According to rVV10, trigonal TaFeTe₂ [P3m1, trigonal] (remark: without LO-TO splitting) has a maximum zone-center phonon frequency (no LO-TO splitting) of 251 cm⁻¹.
At the rVV10 level, trigonal Li₂TeCl₆ [P3̄1m, trigonal] (remark: without LO-TO splitting) shows a maximum zone-center phonon frequency (no LO-TO splitting) of 304 cm⁻¹.
At the EAM (force field) level, monoclinic Ag₃Cu₄ [Cm, monoclinic] (remark: without LO-TO splitting) shows a maximum zone-center phonon frequency (no LO-TO splitting) of 241 cm⁻¹.
According to PBEsol, cubic W₃Cr [Fm3̄m, cubic] (remark: without LO-TO splitting) has a maximum zone-center phonon frequency (no LO-TO splitting) of 254 cm⁻¹.
According to PBEsol, TiNi2 [P63/mmc] (remark: without LO-TO splitting) has a maximum zone-center phonon frequency (no LO-TO splitting) of 404 cm⁻¹.
At the PBEsol level, monoclinic AgCdGaTe₃ [Cm, monoclinic] (remark: without LO-TO splitting) shows a maximum zone-center phonon frequency (no LO-TO splitting) of 213 cm⁻¹.
At the EAM (force field) level, Au2Ag3 [Immm] (remark: without LO-TO splitting) shows a maximum zone-center phonon frequency (no LO-TO splitting) of 158 cm⁻¹.
At the PET-OMat-S (machine-learned potential) level, trigonal Co₂Pt₃Ni [P3̄m1, trigonal] (remark: without LO-TO splitting) shows a maximum zone-center phonon frequency (no LO-TO splitting) of 255 cm⁻¹.